DFT results

compound, symmetry, system, functional, remark, result
LiLa2FeO6, "R-3, #148", "neutral Li interstitial, cell size N_atoms = 40", r²SCAN+rVV10, not the ground state, net spin magnetisation per cell 11 μ_B; largest local magnetic moment (spin contribution) 2.413 μ_B
BaPtAl2, "R3m, #160", "(11-20) slab, 6.5 Å thick film", optB88-vdW, -, workfunction 3.19 eV
SnTeS4, "P2/m, #10", "2D sheet, 2 layers thick", HSE12s, -, ionization potential 6.29 eV
Fe5B2Si, Fmmm, "Ge substituting for Si, 1 in 4", optB88-vdW, doubtful: it includes the strain energy of another functional's geometry, ΔE_sub 0.92 eV
NbSeTe, "R3m, #160", "2D sheet, 2 layers thick", LDA, -, density of states within about 0.2 eV of the Fermi energy 1.006 states/eV per atom
Li2Cu6ZrTiTe8, "F-43m, #216", -, HSE06, -, calculated energy gap 1.91 eV
LiTlZnSe2, "C2/m, #12", "(010) slab, 6.2 Å thick film", HSE12+SOC, -, conduction band minimum below the vacuum level 2.94 eV
PbCdS2, "P1, #1", "neutral S vacancy (site 6 of 6), 24-atom supercell, referenced to the pure elements", PBEsol, -, ΔEf 2.23 eV